Relaxed structures from a DFT study of In on Hf's site near the interface of amorphous HfO2 on amorphous InGa3Zn2O8

They can include metastable forms and reference structures, such as a clean host or a free molecule. Learned potentials proposed many of the starting structures, and made any amorphous part.

A periodic cell (Ga30Hf39In11O160Zn20, charge +1), relaxed in r2SCAN:
260
Lattice="11 0 0 0 11 0 0 0 25.96" pbc="T T T"
Ga 0.885 4.804 0.207
O 0.644 1.296 0.359
Ga 1.829 9.319 0.547
O 4.287 10.968 0.648
O 4.527 5.709 0.716
O 0.604 7.969 0.771
O 10.282 5.796 0.942
O 3.48 8.438 0.898
Zn 4.765 1.868 0.998
In 9.723 2.43 1.083
O 7.694 9.93 1.316
Zn 7.28 0.829 1.717
O 1.846 5.477 1.689
O 7.188 5.856 1.705
Zn 7.092 7.953 1.793
In 9.782 9.807 1.828
O 1.024 10.328 1.918
Ga 1.395 1.278 2.114
O 6.222 2.609 2.134
Zn 5.718 4.561 2.086
Ga 4.506 9.763 2.091
O 3.152 2.006 2.174
Ga 0.51 6.749 2.265
O 9.063 7.766 2.327
O 0.579 3.021 2.357
O 9.328 0.851 2.457
Ga 8.895 5.591 2.54
In 3.466 6.758 2.457
O 8.885 3.706 2.555
Zn 2.646 3.819 2.704
O 5.235 8.069 2.851
O 5.765 0.049 2.975
O 1.7 7.849 3.145
O 4.242 4.903 3.373
O 3.336 10.155 3.464
Zn 7.541 2.851 3.637
O 10.588 5.778 3.556
Zn 4.038 0.995 3.715
Ga 1.494 9.659 3.721
Ga 0.163 4.051 3.87
O 1.161 0.758 4.041
O 10.287 9.646 3.983
O 8.165 6.051 4.292
In 10.068 0.798 4.492
In 9.051 7.951 4.491
Ga 6.736 10.663 4.474
O 1.895 4.247 4.557
Ga 5.44 7.896 4.708
O 7.094 8.898 4.686
O 7.997 1.008 4.915
O 3.455 6.906 4.865
O 10.234 2.96 5.024
O 6.591 3.563 5.107
Ga 3.449 5.059 5.154
O 3.666 1.997 5.251
Ga 7.194 5.2 5.558
O 1.599 9.337 5.577
O 5.876 6.452 5.717
O 5.842 0.279 5.96
In 1.867 1.316 5.999
Ga 2.735 8.042 6.101
Zn 5.037 2.923 6.173
O 4.545 8.725 6.32
O 10.791 0.356 6.533
O 9.706 7.929 6.464
Zn 10.997 9.342 6.664
Ga 7.425 1.173 6.75
Ga 10.388 3.427 6.793
O 4.048 4.554 6.834
Ga 4.695 10.424 7.087
O 1.001 2.688 7.324
O 7.893 5.209 7.292
O 10.483 5.181 7.254
O 2.991 0.078 7.375
Zn 5.606 7.256 7.406
O 9.035 2.348 7.566
O 6.271 2.355 7.591
Ga 9.071 6.641 7.622
O 1.976 7.472 7.676
O 8.272 10.796 7.747
Ga 9.897 0.649 8.182
Zn 0.873 5.92 8.229
O 7.359 7.678 8.213
O 0.346 9.879 8.645
O 5.727 10.44 8.595
In 7.641 3.645 8.719
Ga 4.164 4.715 8.76
Ga 7.396 9.463 8.802
O 4.486 6.711 8.879
Ga 2.147 10.424 8.883
Zn 1.69 2.736 9.041
Zn 5.42 1.58 9.183
O 3.701 2.931 9.151
O 10.148 6.915 9.216
Ga 2.784 7.452 9.409
O 3.392 9.233 9.536
O 5.947 4.678 9.566
O 2.301 5.53 9.56
O 1.892 0.848 9.979
O 9.88 1.054 10.011
Ga 10.667 8.72 9.972
O 7.109 2.121 10.137
O 8.903 9.386 10.071
In 6.295 6.68 10.163
O 6.365 8.869 10.443
O 8.785 4.217 10.507
O 1.276 7.883 10.588
Ga 4.809 9.93 10.619
Ga 9.505 5.915 10.723
O 4.752 0.746 10.756
O 1.058 3.246 10.783
Ga 8.289 1.01 10.983
Zn 0.429 0.51 11.136
In 3.268 2.094 11.194
O 8.111 6.942 11.192
Ga 1.778 4.947 11.354
Ga 7.894 8.882 11.609
Zn 7.213 3.497 11.693
O 3.427 4.118 11.694
O 10.936 5.417 11.75
O 5.113 6.661 11.886
O 0.022 9.64 11.853
In 10.26 3.219 12.088
O 7.649 10.75 12.152
O 4.432 9.381 12.331
O 8.41 2.116 12.52
Ga 4.725 5.042 12.527
Ga 1.058 8.082 12.492
O 2.021 6.394 12.803
O 0.039 1.356 12.858
O 2.849 1.1 12.964
O 6.015 3.883 13.074
Zn 5.629 8.091 13.142
O 7.493 8.426 13.32
O 1.111 3.728 13.477
Zn 3.416 10.329 13.538
Zn 10.437 10.518 13.459
O 10.577 7.465 13.561
O 9.428 4.505 13.681
Hf 0.17 5.514 13.978
O 2.069 8.732 14.013
Hf 7.461 0.703 14.069
Hf 1.596 1.975 14.215
O 4.121 5.267 14.302
Zn 8.951 7.963 14.406
Hf 3.146 7.004 14.596
O 9.006 10.581 14.735
O 5.81 1.866 14.855
O 4.922 7.935 14.945
O 0.599 10.986 15.066
Hf 5.207 3.801 15.156
O 8.536 1.989 15.272
O 1.664 5.869 15.349
O 6.246 10.461 15.271
O 3.264 10.685 15.45
O 3.221 2.672 15.457
In 8.569 4.068 15.495
O 6.74 5.041 15.678
O 10.141 5.928 15.938
O 0.609 2.285 16.042
Hf 10.009 0.917 16.125
O 8.055 7.872 16.085
Hf 1.619 9.545 16.105
Hf 4.835 0.665 16.244
O 10.701 4.544 16.171
Hf 6.201 8.714 16.384
O 2.716 7.737 16.572
O 0.023 8.231 16.652
Hf 0.853 6.415 17.105
Hf 2.14 2.879 17.245
O 5.111 3.832 17.179
O 10.009 10.429 17.512
O 8.383 4.234 17.59
O 5.466 7.183 17.6
O 4.871 9.776 17.625
O 6.155 1.152 17.702
Hf 9.127 8.47 17.741
Hf 6.776 5.545 17.797
O 3.62 1.632 17.872
O 9.64 1.891 17.881
O 2.165 10.052 17.901
O 2.072 4.743 17.962
O 7.433 9.55 17.986
Hf 3.695 8.095 18.401
O 1.177 1.73 18.645
O 8.207 6.794 18.633
O 10.744 5.679 18.736
Hf 9.974 3.703 18.797
Hf 5.344 2.737 18.88
O 1.664 7.468 18.932
Hf 10.171 0.463 19.257
Hf 6.556 10.923 19.308
Hf 2.734 0.411 19.375
O 6.084 4.679 19.448
O 10.157 8.33 19.515
O 3.817 6.385 19.628
O 7.02 2.026 19.881
Hf 1.791 5.575 19.92
O 4.712 0.879 20.024
O 8.809 4.483 20.146
O 3.383 9.373 20.056
O 8.483 10.754 20.13
O 0.815 10.702 20.176
O 0.71 3.901 20.279
O 4.161 3.374 20.422
Hf 9.451 6.447 20.376
O 9.867 2.105 20.464
Hf 0.938 8.708 20.531
O 6.222 9.712 20.98
O 2.386 1.551 21.158
Hf 4.754 5.262 21.151
O 0.416 6.705 21.21
Hf 7.691 3.205 21.349
O 8.106 7.626 21.305
Hf 0.59 2.319 21.515
O 2.668 5.521 21.73
Hf 8.182 9.566 21.833
Hf 4.421 8.991 21.873
O 10.341 9.398 21.928
Hf 4.23 1.967 22.03
O 6.649 4.839 21.976
O 5.33 7.123 21.978
O 2.313 8.361 22.094
O 9.142 5.577 22.372
O 6.255 2.11 22.516
O 4.241 10.912 22.515
O 4.262 3.935 22.894
Hf 7.268 6.6 22.917
O 8.728 2.759 23.01
O 0.494 3.47 23.119
Hf 1.657 6.692 23.073
O 0.449 0.909 23.209
O 7.28 8.63 23.496
O 8.738 10.696 23.491
Hf 10.733 10.112 23.753
Hf 9.65 4.381 23.914
O 0.354 8.143 23.942
O 3.189 1.67 24.019
O 4.306 8.873 24.002
Hf 7.111 2.159 24.432
O 3.138 6.327 24.376
O 0.343 5.745 24.511
O 5.833 5.924 24.454
Hf 3.937 10.814 24.553
O 6.088 0.249 24.666
Hf 1.278 2.152 24.651
O 8.562 6.416 24.658
Hf 4.161 4.444 24.785
O 1.919 10.236 24.926
O 8.047 3.865 25.128
Hf 7.529 9.922 25.149
O 5.425 2.958 25.399
Hf 10.222 7.318 25.391
Hf 4.671 7.414 25.361
O 10.694 3.458 25.521
O 2.349 3.792 25.466
O 9.644 9.365 25.518
Zn 7.224 5.452 25.814
O 8.216 1.207 25.88
O 6.336 8.335 25.942

A periodic cell (Ga30Hf39In11O160Zn20, net moment 1 μB), relaxed in r2SCAN:
260
Lattice="11 0 0 0 11 0 0 0 25.96" pbc="T T T"
O 6.3 8.361 0.002
Ga 0.87 4.831 0.191
O 0.636 1.322 0.37
Ga 1.813 9.342 0.549
O 4.52 5.728 0.732
O 4.279 10.979 0.659
O 0.535 8.039 0.815
O 10.271 5.819 0.948
O 3.453 8.446 0.909
Zn 4.765 1.88 0.982
In 9.735 2.431 1.088
O 7.687 9.952 1.318
Zn 7.279 0.845 1.709
O 1.833 5.498 1.676
O 7.181 5.854 1.703
Zn 7.079 7.96 1.789
In 9.78 9.807 1.821
O 1.037 10.355 1.931
Ga 1.402 1.286 2.122
O 6.217 2.611 2.135
Zn 5.709 4.565 2.073
Ga 4.499 9.767 2.092
O 3.157 2.019 2.175
Ga 0.507 6.764 2.267
O 9.033 7.775 2.33
O 0.587 3.028 2.375
O 9.338 0.852 2.465
Ga 8.892 5.597 2.527
In 3.467 6.759 2.459
O 8.891 3.711 2.551
Zn 2.633 3.832 2.697
O 5.231 8.072 2.856
O 5.766 0.052 2.981
O 1.706 7.848 3.155
O 4.24 4.895 3.373
O 3.34 10.158 3.475
Zn 7.546 2.856 3.625
O 10.586 5.79 3.558
Zn 4.05 1.003 3.706
Ga 1.498 9.658 3.725
Ga 0.163 4.062 3.882
O 10.303 9.636 3.978
O 1.17 0.756 4.055
O 8.167 6.043 4.284
In 10.08 0.793 4.497
In 9.059 7.942 4.486
Ga 6.744 10.649 4.467
O 1.896 4.266 4.558
Ga 5.448 7.878 4.71
O 7.101 8.883 4.686
O 8.013 0.979 4.927
O 3.47 6.897 4.869
O 10.233 2.962 5.026
O 6.597 3.551 5.098
Ga 3.464 5.047 5.157
O 3.677 1.977 5.261
Ga 7.21 5.183 5.552
O 1.616 9.328 5.586
O 5.889 6.432 5.716
O 5.861 0.248 5.968
In 1.895 1.252 6.011
Ga 2.755 8.031 6.11
Zn 5.057 2.896 6.175
O 4.569 8.698 6.33
O 10.808 0.331 6.543
O 9.732 7.901 6.451
Zn 0.01 9.321 6.675
Ga 7.448 1.12 6.761
Ga 10.426 3.402 6.797
O 4.069 4.528 6.834
Ga 4.734 10.387 7.109
O 1.041 2.659 7.308
O 7.928 5.184 7.276
O 10.523 5.154 7.269
O 3.025 0.027 7.388
Zn 5.648 7.236 7.409
O 6.301 2.323 7.58
O 9.073 2.318 7.566
Ga 9.104 6.618 7.616
O 2.021 7.448 7.691
O 8.307 10.758 7.764
Ga 9.921 0.63 8.198
Zn 0.912 5.899 8.249
O 7.398 7.652 8.215
O 0.381 9.835 8.649
O 5.774 10.409 8.607
In 7.674 3.608 8.695
Ga 4.195 4.674 8.763
Ga 7.438 9.425 8.841
O 4.532 6.674 8.876
Ga 2.187 10.356 8.894
Zn 1.753 2.671 9.016
O 3.753 2.878 9.142
Zn 5.455 1.544 9.187
O 10.191 6.902 9.2
Ga 2.839 7.411 9.425
O 5.987 4.639 9.564
O 2.358 5.482 9.561
O 3.452 9.193 9.562
O 1.926 0.793 9.965
O 9.9 1.014 10.028
Ga 10.705 8.694 9.994
O 7.157 2.065 10.109
O 8.936 9.338 10.11
In 6.32 6.647 10.175
O 8.85 4.168 10.452
O 6.415 8.833 10.47
O 1.33 7.858 10.581
Ga 9.551 5.875 10.685
Ga 4.859 9.891 10.67
O 4.806 0.711 10.774
O 1.124 3.17 10.758
Ga 8.297 0.934 11.004
Zn 0.471 0.447 11.136
In 3.292 2.022 11.203
O 8.144 6.872 11.172
Ga 1.833 4.862 11.359
Zn 7.258 3.479 11.626
O 3.5 4.053 11.678
O 0.002 5.37 11.662
Ga 7.945 8.808 11.673
O 5.098 6.677 11.87
O 0.064 9.611 11.851
In 10.284 3.151 12.017
O 7.681 10.674 12.191
O 4.516 9.364 12.386
O 8.371 2.077 12.506
Ga 4.734 5.054 12.509
Ga 1.115 8.055 12.48
O 10.986 1.291 12.82
O 2.086 6.354 12.802
O 2.81 0.963 12.924
O 6.161 4.041 13.014
Zn 5.695 8.051 13.196
O 1.197 3.696 13.388
O 10.586 7.429 13.428
O 7.592 8.26 13.373
Zn 10.376 10.423 13.471
O 9.554 4.37 13.611
Zn 3.458 10.246 13.61
Hf 0.225 5.517 13.876
O 2.084 8.661 14.039
Hf 7.425 0.768 14.081
Hf 1.551 1.913 14.132
O 4.18 5.231 14.318
Zn 8.951 7.523 14.526
O 5.744 1.962 14.74
Hf 3.152 6.95 14.663
O 8.95 10.648 14.744
O 4.91 7.924 14.969
Hf 5.512 3.959 15.087
O 0.567 10.893 15.051
O 8.461 2.071 15.303
O 1.667 5.712 15.35
O 6.148 10.56 15.277
O 3.095 2.416 15.49
O 3.305 10.565 15.516
In 8.846 4.161 15.555
O 6.978 5.159 15.624
O 10.132 5.896 15.656
O 0.436 2.255 15.829
Hf 9.938 0.913 16.109
O 7.97 7.87 16.149
Hf 1.577 9.498 16.128
Hf 4.678 0.895 16.155
Hf 6.166 8.819 16.419
O 2.667 7.677 16.588
O 10.977 8.164 16.657
Hf 0.712 6.297 17.043
O 5.242 3.851 17.063
Hf 1.939 2.883 17.174
O 0.3 4.136 17.239
O 10.075 10.409 17.494
O 6.038 1.183 17.639
O 8.49 4.306 17.609
O 5.457 7.189 17.576
Hf 9.129 8.503 17.739
Hf 6.844 5.629 17.776
O 4.909 9.744 17.849
O 3.559 1.76 17.91
O 9.551 1.853 17.899
O 7.466 9.65 17.927
O 2.168 10.032 17.904
O 2.22 4.821 18.022
Hf 3.664 8.098 18.412
O 1.103 1.657 18.545
O 8.211 6.851 18.675
Hf 5.306 2.797 18.825
Hf 10.011 3.662 18.843
O 10.742 5.802 18.869
O 1.644 7.522 18.983
Hf 6.455 10.93 19.241
Hf 2.712 0.433 19.345
Hf 10.117 0.423 19.252
O 6.07 4.741 19.39
O 10.129 8.435 19.541
O 3.8 6.416 19.643
O 6.963 2.076 19.823
Hf 1.756 5.637 19.943
O 4.671 0.908 20.021
O 3.302 9.395 20.095
O 8.4 10.791 20.122
O 8.819 4.528 20.205
O 0.795 10.755 20.201
O 0.734 3.894 20.271
O 4.186 3.413 20.427
Hf 9.446 6.489 20.412
O 9.868 2.094 20.459
Hf 0.946 8.754 20.529
O 6.164 9.731 20.951
O 2.373 1.59 21.128
Hf 4.74 5.295 21.145
Hf 7.649 3.239 21.3
O 0.396 6.771 21.271
O 8.063 7.674 21.318
Hf 0.573 2.312 21.515
O 2.652 5.573 21.747
Hf 8.121 9.615 21.814
Hf 4.389 9.024 21.871
O 10.281 9.45 21.943
Hf 4.221 1.989 22
O 6.634 4.88 21.959
O 5.295 7.155 21.991
O 2.289 8.417 22.144
O 9.126 5.664 22.433
O 6.238 2.13 22.507
O 4.228 10.944 22.524
O 4.244 3.958 22.89
Hf 7.239 6.649 22.925
O 8.713 2.792 22.961
O 0.478 3.482 23.117
Hf 1.636 6.747 23.084
O 0.431 0.929 23.22
O 7.208 8.682 23.491
O 8.679 10.745 23.496
Hf 10.675 10.145 23.748
Hf 9.648 4.383 23.881
O 3.17 1.7 24.02
O 0.329 8.188 23.968
O 4.285 8.904 24.017
Hf 7.108 2.185 24.409
O 3.108 6.347 24.405
O 0.315 5.778 24.515
O 5.798 5.946 24.455
Hf 3.921 10.845 24.556
O 6.071 0.291 24.687
Hf 1.267 2.171 24.654
O 8.497 6.529 24.702
Hf 4.144 4.464 24.773
O 1.917 10.273 24.944
O 8.023 3.915 25.069
Hf 7.496 9.939 25.146
O 5.42 2.987 25.398
Hf 10.191 7.344 25.396
Hf 4.641 7.437 25.36
O 10.675 3.483 25.521
O 2.332 3.812 25.467
O 9.603 9.399 25.513
Zn 7.203 5.48 25.805
O 8.212 1.266 25.887

A periodic cell (Ga30Hf39In11O160Zn20, charge +1), relaxed in r2SCAN:
260
Lattice="11 0 0 0 11 0 0 0 25.96" pbc="T T T"
O 6.33 8.321 0.002
Ga 0.855 4.822 0.22
O 0.631 1.312 0.367
Ga 1.817 9.317 0.558
O 4.529 5.701 0.709
O 4.281 10.972 0.661
O 0.589 7.971 0.786
O 3.47 8.436 0.911
Zn 4.759 1.875 0.996
O 10.254 5.797 0.965
In 9.722 2.427 1.093
O 7.66 9.952 1.329
Zn 7.262 0.846 1.718
O 1.833 5.488 1.695
O 7.182 5.853 1.702
Zn 7.083 7.954 1.811
In 9.762 9.824 1.837
O 1.016 10.335 1.922
Ga 1.393 1.279 2.122
O 6.214 2.605 2.138
Zn 5.723 4.558 2.098
Ga 4.5 9.763 2.101
O 3.148 2.012 2.175
Ga 0.504 6.758 2.281
O 9.056 7.785 2.31
O 0.579 3.026 2.366
O 9.323 0.855 2.473
Ga 8.89 5.577 2.531
In 3.461 6.759 2.468
O 8.876 3.698 2.557
Zn 2.642 3.825 2.706
O 5.229 8.067 2.858
O 5.753 0.051 2.993
O 1.697 7.85 3.161
O 4.242 4.905 3.372
O 3.326 10.155 3.468
Zn 7.548 2.831 3.642
O 10.579 5.783 3.567
Zn 4.037 0.995 3.712
Ga 1.485 9.659 3.728
Ga 0.171 4.058 3.882
O 1.163 0.752 4.048
O 10.296 9.643 3.987
O 8.154 6.057 4.269
In 10.075 0.799 4.505
In 9.065 7.943 4.481
Ga 6.741 10.65 4.474
O 1.902 4.263 4.558
Ga 5.449 7.883 4.713
O 7.104 8.884 4.676
O 8.005 0.992 4.925
O 3.463 6.905 4.872
O 10.234 2.962 5.024
O 6.58 3.565 5.086
Ga 3.463 5.057 5.163
O 3.669 1.968 5.265
Ga 7.202 5.191 5.539
O 1.617 9.341 5.59
O 5.882 6.436 5.718
O 5.866 0.244 5.979
In 1.89 1.239 6.016
Ga 2.756 8.043 6.115
Zn 5.046 2.901 6.165
O 4.572 8.703 6.334
O 9.73 7.908 6.448
O 10.807 0.333 6.542
Zn 0.011 9.322 6.68
Ga 7.445 1.126 6.766
Ga 10.43 3.407 6.793
O 4.065 4.534 6.838
Ga 4.737 10.388 7.118
O 1.039 2.657 7.306
O 7.923 5.198 7.262
O 10.522 5.159 7.267
O 3.03 0.028 7.4
Zn 5.65 7.24 7.411
O 6.292 2.337 7.569
O 9.069 2.323 7.553
Ga 9.104 6.624 7.609
O 2.026 7.463 7.7
O 8.305 10.764 7.769
Ga 9.921 0.639 8.193
Zn 0.915 5.91 8.238
O 7.394 7.656 8.229
O 0.392 9.844 8.65
O 5.769 10.416 8.624
In 7.674 3.622 8.666
Ga 4.193 4.684 8.765
Ga 7.443 9.433 8.849
O 4.533 6.676 8.881
Ga 2.194 10.366 8.909
Zn 1.738 2.68 9.019
Zn 5.446 1.553 9.175
O 3.743 2.895 9.156
O 10.19 6.913 9.191
Ga 2.839 7.422 9.437
O 5.991 4.642 9.59
O 2.349 5.497 9.566
O 3.454 9.204 9.598
O 1.925 0.814 9.966
O 9.91 1.024 10.019
Ga 10.716 8.698 9.984
O 7.17 2.055 10.066
O 8.952 9.333 10.113
In 6.313 6.667 10.183
O 8.85 4.19 10.425
O 6.428 8.854 10.486
O 1.327 7.873 10.594
O 1.066 3.192 10.746
Ga 9.542 5.899 10.671
Ga 4.873 9.918 10.679
O 4.817 0.742 10.785
Ga 8.315 0.954 10.993
Zn 0.474 0.464 11.143
In 3.29 2.034 11.205
O 8.134 6.879 11.193
Ga 1.791 4.866 11.345
Zn 7.185 3.473 11.536
O 3.457 4.067 11.691
O 10.991 5.43 11.672
Ga 7.965 8.803 11.677
O 5.052 6.747 11.864
O 0.083 9.635 11.877
In 10.223 3.199 11.984
O 7.746 10.676 12.187
O 4.575 9.456 12.425
O 8.317 2.12 12.485
Ga 4.682 5.114 12.473
Ga 1.121 8.089 12.495
O 10.87 1.303 12.803
O 2.088 6.389 12.823
O 2.678 0.957 12.876
O 6.152 4.13 12.925
Zn 5.699 8.096 13.21
O 1.161 3.738 13.368
O 7.599 8.294 13.396
O 10.596 7.48 13.483
Zn 10.365 10.41 13.489
O 9.539 4.431 13.597
Zn 3.47 10.331 13.615
Hf 0.235 5.558 13.888
Hf 7.434 0.734 14.041
Hf 1.409 1.921 14.076
O 2.116 8.706 14.05
O 4.181 5.225 14.314
O 5.721 1.916 14.504
Zn 8.949 7.581 14.559
Hf 3.174 6.966 14.654
O 8.977 10.637 14.776
Hf 5.552 3.916 14.948
O 4.933 7.927 14.99
O 0.596 10.996 15.107
O 8.404 2.06 15.306
O 6.196 10.585 15.316
O 2.948 2.187 15.421
O 1.681 5.779 15.374
In 8.893 4.126 15.517
O 3.42 10.55 15.557
O 6.964 5.05 15.689
O 10.191 5.888 15.701
O 0.298 2.413 15.821
Hf 9.904 0.949 16.137
Hf 4.757 1.012 16.108
Hf 1.68 9.578 16.095
O 7.94 7.773 16.226
Hf 6.147 8.846 16.46
O 2.67 7.692 16.603
O 10.974 8.267 16.609
O 4.99 3.291 16.744
Hf 0.723 6.47 17.027
Hf 1.973 2.649 17.11
O 0.75 4.257 17.401
O 8.7 4.413 17.546
O 10.036 10.456 17.525
O 6.079 1.1 17.647
O 5.459 7.165 17.579
Hf 7.018 5.771 17.691
Hf 9.151 8.559 17.756
O 3.548 1.624 17.929
O 9.549 1.902 17.935
O 7.479 9.653 17.93
O 2.195 9.986 17.93
O 2.055 4.715 17.983
O 4.942 9.659 17.974
Hf 3.673 8.058 18.432
O 1.07 1.526 18.476
Hf 5.341 2.746 18.745
O 8.268 6.921 18.736
Hf 10.058 3.694 18.868
O 10.765 5.828 18.866
O 6.107 4.638 18.98
O 1.643 7.525 18.993
Hf 10.13 0.444 19.276
Hf 6.466 10.898 19.284
Hf 2.74 0.364 19.381
O 10.161 8.469 19.544
O 3.728 6.266 19.595
O 6.978 2.052 19.822
O 4.69 0.879 20.041
Hf 1.7 5.668 20.001
O 3.291 9.352 20.135
O 0.76 3.876 20.249
O 8.82 4.524 20.163
O 8.416 10.78 20.15
O 0.807 10.774 20.256
O 4.304 3.41 20.403
Hf 9.455 6.494 20.428
O 9.88 2.116 20.484
Hf 0.949 8.778 20.569
O 6.178 9.725 21.009
O 2.395 1.639 21.095
Hf 4.647 5.276 21.209
Hf 7.665 3.211 21.295
O 0.39 6.776 21.295
O 8.082 7.676 21.327
Hf 0.586 2.301 21.549
O 6.609 4.886 21.81
O 2.612 5.568 21.791
Hf 8.14 9.611 21.848
Hf 4.393 9.026 21.907
Hf 4.244 1.981 21.989
O 5.271 7.146 21.966
O 10.304 9.446 21.971
O 2.277 8.419 22.19
O 9.095 5.617 22.398
O 6.249 2.136 22.507
O 4.208 10.951 22.53
O 4.226 3.958 22.89
Hf 7.23 6.626 22.9
O 8.705 2.792 22.981
O 0.477 3.491 23.121
Hf 1.618 6.76 23.146
O 0.446 0.925 23.222
O 7.234 8.645 23.509
O 8.694 10.731 23.525
Hf 10.692 10.141 23.785
Hf 9.622 4.396 23.912
O 3.165 1.704 24.031
O 0.296 8.175 23.993
O 4.304 8.905 24.032
Hf 7.109 2.168 24.419
O 5.802 5.928 24.42
O 3.111 6.348 24.416
O 0.299 5.772 24.539
Hf 3.91 10.851 24.57
O 6.069 0.273 24.677
Hf 1.264 2.182 24.666
O 8.518 6.452 24.668
Hf 4.139 4.449 24.802
O 1.91 10.248 24.946
O 8.01 3.893 25.098
Hf 7.492 9.929 25.165
O 5.411 2.969 25.394
Hf 10.165 7.335 25.434
Hf 4.657 7.426 25.37
O 10.665 3.475 25.525
O 2.324 3.816 25.482
O 9.604 9.389 25.549
Zn 7.186 5.473 25.805
O 8.207 1.242 25.892
